Calculations on neutral aqueous hydrolysis of Si(OSiH₃)F₂–OSiH₃ (a cluster mimicking SiO₂) at the Si–O bond (4 additional explicit water molecules, pure water, associative mechanism) with PBE0-D3(BJ)/SMD//B3LYP-D4 (remark: this method missed its lab check) yield an activation free energy at 25 °C (largest rise from the reactants or any earlier minimum) of 50.3 kJ mol⁻¹ and a common logarithm of the transition-state theory (TST) rate per bond per second in pure water at 25 °C of 4.0. With r2SCAN meta-GGA, we obtain for an interstitial N₂ molecule in a-InZnO with In:Zn = 5:1 (averaged over void-adjacent sites) (remark: a learned potential made the glass; not checked against measurements; a lower hop is often missed; one hop doesn't show how mobile it is) a barrier height of the easiest single hop of N₂ to a new site, charge state 0 of 1.77 eV. Calculations on wz-ZnS with a cation-site Ca concentration of 33.3% (fully relaxed, one Zn₃₂Ca₁₆S₄₈ SQS, lowest unconstrained polarization switching pathway found for 48 f.u.) with r2SCAN meta-GGA (remark: not checked against measurements) yield a polarisation switching barrier of 32.6 meV per formula unit. With DD-PBE0 on HSE06 geometries, we obtain for Os on Al's site in wurtzite AlN [P63mc] (charge 0, spin 1/2, about Cs symmetry, nucleus: Al with 4 N at 1.85 to 1.89 Å, 3.26 Å from the atom with the most spin, mean of 2 alike) (remark: the isotropic part lacks core polarization) a ²⁷Al Fermi contact coupling A_iso of 31.8 MHz and an axial part b of the aluminum-27 hyperfine interaction (A∥ = A_iso + 2b) of 2.16 MHz.